Simulation summary

## Cl monomer on bare TaC(100)
transition-state theory on rev-vdW-DF2 with r2SCAN+rVV10's prefactor results
remark: the same calculation in r2SCAN+rVV10 missed its lab check on barriers
single-path hopping rate in the most favorable direction at 25 °C: 36000 s⁻¹
single-path hopping rate in the most favorable direction at 100 °C: 1.4e+06 s⁻¹
single-path hopping rate in the most favorable direction at 250 °C: 8.9e+07 s⁻¹
single-path hopping rate in the most favorable direction at 400 °C: 8.9e+08 s⁻¹

## the reaction RhCp(CO)2(g) + 25/2 O3(g) → Rh(s) + 5 CO2(g) + 2 CO(g) + 25/2 O2(g) + 5/2 H2O(g)
optB88-vdW//rev-vdW-DF2 results
remark: this method missed its lab check, putting depositions too far uphill
reaction energy from total electronic energies: -42.21 eV
ΔG at 200 °C with each gas at 1 bar: -47.84 eV
ΔG at 300 °C with each gas at 1 bar: -49.05 eV
ΔG at 400 °C with each gas at 1 bar: -50.22 eV

## amorphous Ga-Zn oxide (Ga:Zn = 1:1), O atom (bonded to 2 Ga and 1 Zn; 3.91 Å from the defect) at interstitial H (charge -1; as a hydroxyl; nearest metals Zn at 2.4 Å, Ga at 2.5 Å, Ga at 2.6 Å, Zn at 2.6 Å and Ga at 2.9 Å)
r2SCAN results
remark: such values missed their lab check; a learned potential made the glass; metals trap two of the electrons
oxygen-17 quadrupolar coupling C_Q: 5.24 MHz
EFG asymmetry parameter η: 0.58

## 5-coordinate surface site on α-AlF₃(011̄2), ligand transfer F* + SOCl2 → Cl* + SOFCl, which hands Cl to a top Al atom (originally bonded to 5 F), 1.92 nm² cell
r2SCAN+rVV10 results
q_TS(F) of the reacting atom (Bader): -0.77 e
q_TS(S) of the reacting atom (Bader): 1.95 e
q_TS(Cl) of the reacting atom (Bader): -0.75 e

## monoclinic ZrO₂ in #14, pair made of substitutional Al on the Zr site and substitutional Cl on the O site, charge +1, spin 1/2, on the O site with 3 Zr at a mean 2.09 Å, about C1 symmetry, nucleus: Zr with 7 O at 2.01 to 2.41 Å, 2.17 Å from the atom with the most spin
DD-PBE0 on HSE06 geometries results
remark: this charge is never the stable one; the isotropic part lacks core polarization
anisotropic component (A∥ − A_iso)/2 of the ⁹¹Zr hyperfine tensor: -0.41 MHz

## fifth intermediate in the aqueous cleavage of the Si-N bond of Si(NHSiH3)(NH2)2-NH2 (a cluster model of silicon nitride) by HF with HCl, 3 further explicit waters, etchant at 1 mol/L, its parts already together, associative path; at this point: adduct
B3LYP-D4/C-PCM results
internuclear distance of the scissile Si–N bond to the leaving group: 1.935 angstrom
interatomic distance between Si and O in the new bond: 1.659 angstrom
angle between the newly formed bond and the leaving-group bond: 92 °

## B1 MgO, pair made of substitutional Na on the Mg site and a missing Mg atom, charge 0, spin 3/2, about Cs symmetry, nucleus: O with 5 Mg at 2.04 to 2.08 Å, 3.05 Å from the atom with the most spin, mean of 2 alike
r2SCAN on HSE06 geometries results
oxygen-17 quadrupole coupling constant (QCC): -1.40 MHz
atomic spin population (Voronoi partitioning): 0.160 electrons

## reaction of the OH⁻ anion with SiF₃–NHCH₃ (model compound for SiCN) that cleaves the Si–N linkage in water, 3 further explicit waters, etchant at 1 mol/L, associative path
B3LYP-D4/C-PCM results
remark: this method missed its lab check; ωB97M-V's Si-N barriers are far below those from measured etch rates
free energy difference at 25 °C between the two points that fix the ωB97M-V barrier (upper minus lower): 30.8 kJ mol⁻¹

## 4H-SiC in #186, pair made of substitutional F on the C site and substitutional vanadium on the Si site, 4H polytype, charge +2, spin 1, on the hexagonal site of C and the quasi-cubic site of Si, about C1 symmetry, nucleus: Si with 4 C at 1.85 to 1.91 Å, 3.1 Å from the atom with the most spin, mean of 2 alike
DD-PBE0 on HSE06 geometries results
atomic spin population (Voronoi partitioning): 0.008 electrons

## bare a-Al₂O₃, surface Al atom (bonded to 3 O, and to N of the adsorbate; 0.2 Å below the adsorbate-free surface's top heavy atom) beside intact adsorbed aniline, coverage 0.90 per nm²
PBEsol ΔSCF on r2SCAN+rVV10 geometries results
remark: one small patch, and a learned potential made the glass
aluminum 2p3/2 core-electron binding energy shift (ΔCEBE) from the same level in the substrate: -0.59 eV

## the aqueous cleavage of the Ge-Se bond of GeH2(OH)-SeGeH3 (a cluster model of GeSe) by HCl, 3 further explicit waters, etchant at 1 mol/L, its parts already together, associative path
ωB97M-V/SMD//B3LYP-D4 results
remark: this method missed its lab check; the change with temperature is unreliable
ΔG‡(80 °C, largest rise from reactants or any earlier minimum): 67.2 kJ mol⁻¹
log10 of the pseudo-first-order Eyring rate constant per bond in s⁻¹ at 80 °C and 1 mol/L preassociated etchant: 2.9

## bond-breaking step Mo(CO)₂* → Mo(CO)* + CO* on the Mo/Si-terminated (110) slab of tetragonal MoSi₂
RPBE//rev-vdW-DF2 results
energy barrier for the surface reaction from the adsorbed initial state: 0.58 eV

## periodic (101) heterostructure of rutile-structured TiO₂ and GeO₂, 1 and 3 cation planes in turn, stress-free, space group P21/c
r2SCAN+rVV10 results
remark: not checked against measurements
O character of the VBM: 0.99
Ti-projected weight of the conduction band edge: 0.80
Ge-projected weight of the conduction band edge: 0.12
O-projected weight of the conduction band edge: 0.08

## a-InZnO (In:Zn = 5:1), In atom (bonded to 7 O; 3.62 Å from the defect) at interstitial H (charge +1; as a hydroxyl; nearest metals In at 2.7 Å, Zn at 2.7 Å, In at 2.8 Å, In at 2.9 Å and In at 3.2 Å)
HSE06 on r2SCAN geometries results
remark: such values missed their lab check, which had only other elements; a learned potential made the glass; includes a lasting rearrangement of the glass; the sign means little, as η is near 1
¹¹⁵In NQCC (C_Q): 169 MHz

## H_i near the a-La₂O₃/a-SiO₂ interface, 4.0 Å into the amorphous La2O3 from interface 1, bonded to 1 O at charge +2, bonded to 2 La at charge -1
r2SCAN results
remark: one site in one model; its depth differs with its charge; the same calculation in HSE06 missed its lab check
E_t − E_v (+1/-1), a-La₂O₃: 2.46 eV

## WO₃ in #14, Ni in an interstitial position
r2SCAN results
remark: a lower state may be missing
no. of unpaired electrons for defect charge +4: 0.0
no. of unpaired electrons for defect charge +3: 1
no. of unpaired electrons for defect charge +2: 2
no. of unpaired electrons for defect charge +1: 1
no. of unpaired electrons for defect charge 0: 2

## amorphous In-Ga oxide (In:Ga = 1:5), O atom (bonded to 1 In and 2 Ga; 2.64 Å from the defect) at an O vacancy holding one H (charge +1; as H on metal; the missing O was bonded to 1 In and 2 Ga; nearest metals Ga at 1.7 Å, In at 2.1 Å, Ga at 2.3 Å, Ga at 3.2 Å and Ga at 3.4 Å)
r2SCAN results
remark: such values missed their lab check; a learned potential made the glass
oxygen-17 quadrupolar coupling C_Q: 6.16 MHz
EFG asymmetry parameter η: 0.22

## crystalline InGaZnO₄ (R3m) at a substitutional Br doping level of 1.4×10²¹/cm³ (O-site fraction 2.78%), crystal with Ga and Zn in separate layers, periodic array of neutral dopants, site beside 1 Ga and 3 Zn, at the undoped r2SCAN lattice, site symmetry m, no spin-orbit coupling
TASK on r2SCAN geometries results
remark: not checked against measurements
n/N_D: 1

## a-GaZnO (Ga:Zn = 1:5), H atom (neighbours Zn at 1.63 Å (which has 3 O), Zn at 1.65 Å (3 O); nearest O at 2.75 and 2.83 Å) at an O vacancy holding one H (charge -1; as H on metal; the missing O was bonded to 4 Zn; nearest metals Zn at 1.9 Å, Zn at 2.0 Å, Zn at 2.1 Å, Zn at 2.2 Å and Zn at 3.4 Å)
HSE06 on r2SCAN geometries results
remark: such values missed their lab check, which had only other elements; a learned potential made the glass; it may ionize in a larger cell; metals trap two of the electrons, and in HSE06 such forms are almost never as stable as charge +1
NQCC C_Q for ²H: 0.084 MHz
EFG asymmetry parameter η: 0.25

## amorphous In-Ga oxide (In:Ga = 1:2), Ga atom (bonded to 5 O; 2.63 Å from the defect) at an O vacancy (charge 0; the missing O was bonded to 2 Ga; nearest metals Ga at 1.6 Å, Ga at 1.7 Å, Ga at 2.6 Å, In at 3.3 Å and In at 3.5 Å)
LAK on r2SCAN geometries results
remark: such values missed their lab check; a learned potential made the glass
⁷¹Ga quadrupole coupling constant (C_Q): 17.1 MHz

## Be at the Σ3 (111)[11̄0] symmetric tilt grain boundary of bcc Mo, substituting on the most compressed Mo site, one solute atom per 0.69 nm²
r2SCAN results
remark: this method missed its lab check
segregation energy relative to a substitutional site in bulk Mo (negative = favorable segregation): -1.10 eV

## a-InGaZnO (In:Ga:Zn = 3:2:1), Zn atom (bonded to 4 O and 1 H; to 4 O without the defect; 1.82 Å from the defect) at interstitial H (charge -1; as H on metal; nearest metals Ga at 1.6 Å, Zn at 1.8 Å, Ga at 2.9 Å, Ga at 3.2 Å and In at 3.4 Å)
r2SCAN results
remark: such values missed their lab check; a learned potential made the glass; usually not the lowest form at this charge
electric quadrupole interaction constant C_Q(⁶⁷Zn): 7.5 MHz
EFG asymmetry parameter η: 0.88

## hydroxylated (1̄11)-oriented monoclinic HfO₂ surface with 2.3 × 10¹⁴ terminal and 2.3 × 10¹⁴ bridging OH per cm², band of the Mo-O stretch of OH bonded to Mo (one mode per cell) at the reacting site after the step O-MoO2Cl* + H2O → O-MoO2(OH)* + HCl (earlier: MoO2Cl2 binds at O-H and loses Cl as HCl), 1.3 nm² cell
PBEsol results
remark: such values missed their lab check in r2SCAN+rVV10; the product may have lower forms
harmonic vibrational wavenumber ν̃: 713 1/cm

## gaseous Si(OH), name: hydroxosilicon
binary-encounter-Bethe (BEB) theory on G0W0 levels//ωB97X-D3(BJ) results
remark: not checked against measurements
total ionization cross section at an incident electron energy of 8 eV: 0.205 Å²
total ionization cross section at an incident electron energy of 10 eV: 0.649 Å²
total ionization cross section at an incident electron energy of 12 eV: 1.06 Å²
total ionization cross section at an incident electron energy of 15 eV: 1.85 Å²
total ionization cross section at an incident electron energy of 20 eV: 3.11 Å²
total ionization cross section at an incident electron energy of 30 eV: 4.67 Å²

## bare Au(111), ordered monolayer of the carboxylic acid C13H23F3O2 (R-COOH → RCOO* + ½ H2, R = 12,12,12-trifluorododecyl), 3.92 molecules per nm², 2 per cell
optB88-vdW on rev-vdW-DF2 geometries results
remark: this kind of calculation missed its lab check; such changes were mostly too negative; noisy by about 0.05 eV; without the herringbone reconstruction
ΔWF upon coating: 0.54 eV

## Pd_5 on the (101) surface of α-cristobalite SiO₂ bearing 4.9 F atoms per nm², lowest form found, unreacted with the surface
rev-vdW-DF2 results
remark: the same calculation in r2SCAN+rVV10 missed its lab check; includes a change of depth between the clusters
energy cost of dividing into two surface-bound clusters with 3 and 2 atoms: 3.33 eV

## near-interface V_O–N defect in the m-HfO₂(001)/a-SiO₂ stack, 1.5 Å into the monoclinic HfO2 from interface 1
HISS results
remark: one site in one model; a lower state of another sort isn't counted; includes a wider rearrangement of the stack; not checked against measurements
binding energy (positive if bound) relative to a free N atom (Fermi level at the VBM of monoclinic HfO2): 6.56 eV

## hydroxylated hexagonal La₂O₃(0001) with a surface OH concentration of 10.0 × 10¹⁴ cm⁻², reaction O-H* + O-Ta(NtBu)(NEt2)2* → (O)2Ta(NtBu)(NEt2)* + HNEt2 (later ligand exchange; following O-H* + Ta(NtBu)(NEt2)3 → O-Ta(NtBu)(NEt2)2* + HNEt2; the grafted Ta is bonded to one O and one OH of the surface), 1.20 nm² cell
r2SCAN+rVV10 results
remark: this method missed its lab check on barriers; may be largely strain; other bonds change too; the path ends above the lowest product, and the step's own rise may be far lower
overall activation energy, largest rise from any state to a later one, with desorption included: 1.19 eV

## non-crystalline InGaZnO₄, O atom (bonded to 4 Zn; 2.61 Å from the defect) at an O vacancy with one H 2.3 Å away (charge +1; as H on metal; the missing O was bonded to 1 In, 1 Ga and 2 Zn; the metals nearest to the vacant site are Ga at 2.0 Å, Zn at 2.2 Å, Zn at 2.4 Å, In at 3.0 Å and Ga at 3.1 Å)
HSE06 on r2SCAN geometries results
remark: such values missed their lab check; a learned potential made the glass; the sign means little, as η is near 1
oxygen-17 quadrupolar coupling C_Q: 1.67 MHz

## amorphous In-Ga-Zn oxide (In:Ga:Zn = 1:3:2), O atom (bonded to 1 Ga and 2 Zn; to 2 Ga and 1 Zn without the defect; 2.74 Å from the defect) at an O vacancy holding one H (charge +1; as H on metal; the missing O was bonded to 1 Ga and 3 Zn; nearest metals Zn at 1.9 Å, Zn at 1.9 Å, Ga at 2.4 Å, Zn at 3.0 Å and Ga at 3.4 Å)
HSE06 on r2SCAN geometries results
remark: such values missed their lab check; a learned potential made the glass
oxygen-17 quadrupolar coupling C_Q: 4.65 MHz

## amorphous ZrF4, reaction ZrI3* + F* + SiI4(g) → ZrI4* + SiFI3(g) at a top Zr atom (originally bonded to 6 F), 1.39 nm² cell
ωB97M-V//r2SCAN+rVV10 results
remark: not checked against measurements; one site of one small amorphous model
energy change on ligand uptake: 0.45 eV

## the gas-phase dissociative electron attachment e⁻ + AlMe3(PMe3) → AlMe3⁻ + PMe3
CCSD(T)//ωB97X-D3(BJ) results
remark: not checked against measurements
0 K thermochemical threshold energy: 0.95 eV